Calculated properties

stannite CdCu2SiTe4 (space group I-42m) | r2SCAN | least direct gap in r2SCAN, from whose bands the model starts: 0.76 eV
Sr2LiNCl2 (space group P-3m1) | r2SCAN | net magnetic moment: 0.00 μB/atom
HgCuBiS3 (space group Pc) | r2SCAN+rVV10 | hole mass in the heaviest direction: 2.36 mₑ | density-of-states mass of the holes: 2.04 mₑ | holes' distance to the next band at their edge: 0.11 eV | holes' least distance to the next band, among the states near their edge: 0.03 eV
LiCdZn (space group P3m1) | r2SCAN, from the optical spectrum | plasma energy of the free electrons: 7.33 eV
CdPd5As (space group P4/mmm) | r2SCAN+rVV10, from the optical spectrum | plasma energy of the free electrons: 4.90 eV
MgPt (space group P4/mmm) | r2SCAN | phonon-limited resistivity at 300 K along the best direction in r2SCAN: 2.11 μΩ cm | ratio of the highest to the lowest resistivity by direction in r2SCAN: 1.35 | phonon-limited resistivity at 77 K by Ziman's formula in r2SCAN: 0.48 μΩ cm | rise of the phonon-limited resistivity with temperature at 300 K in r2SCAN: 0.357 % per K | Drude lifetime of the electrons at 300 K in r2SCAN: 36.0 fs | plasma energy in r2SCAN: 7.30 eV
AlBaSi (space group P2_13) | r2SCAN | theoretical band gap: 0.00 eV
AuTe2I (space group Pmma) | r2SCAN+rVV10 | formation energy: -0.07 eV/atom